Crystal	System	Functional	Remark	Result
SiH2(NEt2)2 adsorbed on bare Ta(110)	undissociated, 0.81 molecules/nm²	rev-vdW-DF2	at best metastable, as a reacted form is lower in r2SCAN+rVV10	shortest Si-Ta bond length between adsorbate and surface 2.58 Å
SiH3Cl adsorbed on the CH3O-precovered Si-terminated TaSi2(10-12) surface (7.9 CH3O/nm²)	periodic surface cell of 1.53 square nanometres	rev-vdW-DF2	the surface itself rearranges; an adsorbed state may be short-lived; it may split as it lands; the layer has a lower arrangement that the search missed; the search may have missed a lower arrangement of the layer; may include a further rebuilding of the surface	minimum adsorbate–surface Si–Ta distance 2.52 Å; minimum Si(ads)-Si(surf) bond distance 2.87 Å; minimum adsorbate–surface H–Ta distance 1.85 Å; minimum adsorbate–surface Cl–Ta distance 2.65 Å; longest Si–H bond in the adsorbed species 1.82 Å; intra-adsorbate Si–Cl bond length 2.34 Å